MgZn5S6 in C222, -1% uniaxial strain along [001] / GW (G0W0@PBEsol) / photon energy at which the absorption coefficient reaches 10 μm⁻¹ 4.760 eV / reflectance R at λ = 589 nm 15.73 % / refractive index at 589 nm 2.314 / extinction coefficient at 589 nm 0.000 / refractive index at 193 nm 3.280 / extinction coefficient at 193 nm 0.885
6R-TaS2, -1.6% axial strain in the [1-100] direction / r²SCAN+D3(BJ) / average strain perpendicular to the loading direction 0.332 %
CuPtF6 in P-1 / HSE / maximum local spin moment 0.857 μB
Ta2AuNiCu2In2 in P-4m2 / HSE (remark: without LO-TO splitting) / highest Γ-point phonon frequency 203 cm-1
IrCo4Ni3 in P3m1 / r²SCAN+rVV10 / magnetic moment per atom 1.3 μ_B/atom
Mg3Pd4Ga2 in P-3m1, +1.2% biaxial strain in the (0001) plane / HSE / mean atomic volume 16 Å^3/atom
Ni4Pt4Cu in I4/mmm, -3% equibiaxial strain in (110) / MACE-MPA-0 (machine-learned potential) / mean atomic volume 13 Å^3/atom
CuGaS2 in F-43m / r²SCAN / mass density 4.369 g/cc / mean nearest-neighbour (NN) spacing 2.275 Å / lattice parameter a 10.63 Å; vs experiment: CuGaS2 (gallite, I-42d): density 4.35 g/cm³ (calculated from X-ray cell)
RuAl2 in I4/mmm, +0.5% uniaxial strain along [001] / revTPSS / E_strain 0.218 meV/atom / stress along the uniaxial loading direction (positive for tension) 1.083 GPa
ordered InP0.5Sb0.5 in P-4m2 / GGA-PBEsol / DOS within ~0.2 eV of E_F 0.391 states/eV per atom / average band velocity magnitude at E_F 9.807 10⁵ m/s
MgPd4O8 in R-3m, +1.2% shear strain between [11-20] and [1-100] / LDA (remark: doubtful: the cells may differ in a second way, such as a distortion that only some of them made, so their differences needn't come from the stated change) / DOS within ~0.4 eV of E_F 0.539 states/eV per atom
C4H12Cl2CuN20 in P4nc / PBEsol+DMFT / maximum long-time d-shell magnetic moment in the paramagnetic phase 0.747 μB / maximum instantaneous local moment of a d shell 0.883 μB
ordered Cd0.4Zn0.6Se0.6Te0.4 in R3m, at 1 GPa / SOGGA / mean atomic volume 26 Å^3/atom
Ag3Bi2 in C2/m / GGA-PBEsol / mean atomic volume 23 Å^3/atom
ordered ZnSn0.5Ge0.5As2 in Aem2 / r²SCAN / mean atomic volume 24 Å^3/atom
LaIrPdSb2 in P4/nmm, -3% axial strain in the [001] direction / PET-OMAD-S (machine-learned potential) / mean atomic volume 22 Å^3/atom